Task: estimate the LDA result for two-layer CdBr2 with antiparallel alignment and atomic planes ordered AbC AcB from bottom to top (anion positions in capital letters, lowest atomic plane first) (remark: not checked against measurements).
Answer: spacing of the atomic planes bounding the van der Waals gap 3.024 Å, potential step ΔV (upper minus lower vacuum) 4.8 mV, in-plane rigid-layer mode frequency 13.6 cm^-1, rigid-layer breathing mode frequency 26.8 cm^-1 and ⟨φ⟩_top − ⟨φ⟩_bottom (layer averages of the electrostatic potential at the atoms) 5.3 mV

Task: estimate the HSE result for a carbon–aluminum defect pair (C_i–Al_Si) in 4H-silicon carbide (No. 186) (most stable configuration of each charge state) (remark: not checked against measurements).
Answer: lowest eigenvalue of the elastic dipole tensor in charge state -1, with the Fermi level at the VBM (positive for lattice expansion) 12.8 eV, P2 (principal elastic dipole components ordered P1 ≤ P2 ≤ P3, positive = expansive), q = -1, EF = E_VBM 19.7 eV and maximum eigenvalue of the elastic dipole tensor Pij for q = -1 and EF = E_VBM (positive = expansive) 29.4 eV